Simulation summary

crystal & symmetry & functional & remark & highest optical phonon frequency at Γ [cm⁻¹] \\
\hline
NaSe2V & R-3m & r2SCAN+U & without LO-TO splitting & 285 \\